Calculated properties

compound	case	method	remark	Hf 4f7/2 binding energy (referenced to the vacuum level of the adsorbate-free surface, calibrated to one measured line) [eV]
(-111) face of monoclinic-phase HfO2 hydroxylated to 2.3 terminal and 2.3 bridging OH nm⁻² with 2.3 coadsorbed H2O nm⁻²	surface Hf atom (bonded to 6 O, and to N of the adsorbate; 1.9 Å below the adsorbate-free surface's top heavy atom) beside the adsorbed product of the step O-H* + SiH(NMe2)3 → O-SiH(NMe2)2* + HNMe2, coverage 0.76 per nm²	r2SCAN ΔSCF on r2SCAN+rVV10 geometries	its lab check passed, but had no case like this; its calibration, in a metal, may not carry over; the product may have lower forms; less sure for a transition metal in a compound	21.03